Simulation summary

| compound | space group | theory | result |
|---|---|---|---|
| Cl1 In1 O4 Sb2 | P4/mmm, No. 123 | rMS-RPBEl | median energy of optical transitions 6.079 eV |
| ordered ZnS0.25Te0.25Se0.5 | Pm, No. 6 | HSE06 | median energy of optical transitions 6.378 eV |
| rock-salt CdS | Fm-3m | r²SCAN+rVV10 | median energy of optical transitions 5.027 eV |
| O3 Te1 | R-3c, No. 167 | DD-PBE0 | median energy of optical transitions 10.53 eV |
| Al5 As6 Ga1 | P-4m2, No. 115 | PBEsol | median energy of optical transitions 4.226 eV |
| BaSrPbS4 | P21/m | PBEsol | median energy of optical transitions 4.991 eV; directionally averaged hole effective mass (harmonic mean) 0.448 m_e |
| ordered Ga0.4Al0.6P | Cm, No. 8 | SCAN | median energy of optical transitions 5.082 eV |
| HgGeO3 | R-3c | r2SCAN | median energy of optical transitions 7.723 eV |